Simulation summary

With GGA-PBE, we obtain for hexagonal NbC(10-10) (P6₃/mmc) (t_film = 21.6 Å) a specific surface energy of 2.51 J/m^2. Measurements on NbC (Fm-3m) find a mean surface energy of 2.35 J/m².

With r²SCAN, we obtain for the (100) surface of NiSi2P3 (Imm2) (10.5 Å film) (remark: doubtful: it includes the strain energy of another functional's geometry) a specific surface energy of 1.08 J/m^2.